Calculated properties

| Crystal | System | Method | Remark | NQCC C_Q for Ga-71 [MHz] |
|---|---|---|---|---|
| amorphous InGaZnO4 of low density (5.53 g/cm³) | Ga atom (bonded to 4 O; 2.26 Å from the defect) at interstitial H (charge -1; as a hydroxyl; nearest metals Ga at 2.3 Å, Zn at 2.4 Å, Zn at 2.7 Å, Ga at 2.8 Å and In at 2.9 Å) | LAK on r²SCAN geometries | such values missed their lab check; a learned potential made the glass; metals trap two of the electrons, and in HSE06 such forms are almost never as stable as charge +1 | 21.5 |